According to r2SCAN meta-GGA, Ge4 La2 Pd1 Pt1 (C2/m) (superlattice period 2 + 2) has an average volume per atom of 21 Å^3/atom.

At the PET-OMat-S (machine-learned potential) level, Fe2 Ga1 (P-3m1) shows an enthalpy of formation of -0.1 eV/atom.